DFT results

According to r²SCAN with HSE06 band edges, a Co_i center in rutile tin(IV) oxide (remark: further charges may be stable) has a trap level Et − Ev (3+/2+) of 1.61 eV and a trap depth Ec − Et (3+/2+) of 1.23 eV.
According to r2SCAN, a (001)-oriented YRh2Si2 surface [I4/mmm, No. 139] (top layer half a layer of Y, then Si) has an azimuthally averaged tensile surface stress of 0.6 N/m.
According to r2SCAN, a random alloy of Sc0.5Mg0.5B2 [P6/mmm] has a cell volume per atom of 9.8 A^3/atom.
At the r2SCAN level, a (001)-oriented MnPt5 surface [C2/m, No. 12] (top layer 3 Pt, then MnPt2) shows a work function φ of 5.58 eV.